Computed values

Task: estimate the r2SCAN result for Li20Ni6N9 in P-62m, hexagonal.
Answer: mass per unit volume 2.67 g/cm^3, energy above the convex hull of competing phases 11 meV per atom, cohesion energy 3.35 eV/atom and density of states at the Fermi level 0.19 per eV per atom